Computed values

At the DFT (PBEsol) level, intermetallic V2Re in P-3m1, #164 shows an elastic Debye temperature of 429.1 K.

According to DFT (PBEsol), ordered Sn0.25Ge0.75S2 in P-4, #81 has an elastic Debye temperature of 214.8 K.

At the HSE03 level, intermetallic YIr in P6_3/mmc, #194 (remark: doubtful: it relaxed to a cell whose proportions differ from the given one's by over 8%) shows an elastic Debye temperature of 217.9 K.

At the DFT (PBEsol) level, the hafnium tantalum aluminum carbide Hf2TaAlC4 in Pmmm, #47 shows an elastic Debye temperature of 582.2 K.

According to DFT (PBEsol), ordered Mg0.5Cd0.5Pt in I4/mmm, #139 has an elastic Debye temperature of 284.3 K.

According to MACE-MPA-0 (machine-learned potential), Al5N2P2As in Imm2 (remark: doubtful: it relaxed to a cell whose proportions differ from the given one's by over 8%) has an elastic Debye temperature of 474.7 K.

At the DFT (PBEsol) level, the barium cadmium oxide Ba3CdO4 in Cmmm, #65 shows an elastic Debye temperature of 249.9 K.

At the DFT (PBEsol) level, AlNbO6PbSr in F-43m, #216 shows an elastic Debye temperature of 552.5 K.